Calculated properties

With PBEsol on HSE06 geometries, we obtain for the Hf_In–Mg_In complex in bixbyite In2O3 (charge +1, spin 1/2, on the In site with 6 O at a mean 2.18 Å and the In site with 6 O at a mean 2.19 Å, about C1 symmetry, nucleus: In with 6 O at 2.12 to 2.29 Å, 2.29 Å from the atom with the most spin) (remark: the isotropic part lacks core polarization) an isotropic hyperfine coupling constant a_iso for ¹¹⁵In of -53.1 MHz and a ¹¹⁵In anisotropic HF coupling A_aniso (A∥ = A_iso + 2A_aniso) of -1.93 MHz.